formula  symmetry  method  formation energy [eV/atom]
BeSiO3  Aem2  HSEsol  -2.96
Ca2NaC6S2  R3m  PBEsol  -0.77